DFT results

- Ge₃C in P3m1: PBE+D3 N(E) within ~0.2 eV of EF 0.133 states/eV per atom